CF2O* dissociation to CF2* + O* at the (110) surface of molybdenum was studied in rev-vdW-DF2 (remark: not checked against measurements), where its energy change of the surface reaction, each species adsorbed on its own equals -1.02 eV.
the reaction RuCl2(CO)* → RuCl2* + CO* on Ru(0001) was studied in rev-vdW-DF2 (remark: this method puts whole depositions too far uphill), where its energy change of the surface reaction, each species adsorbed on its own equals -0.40 eV.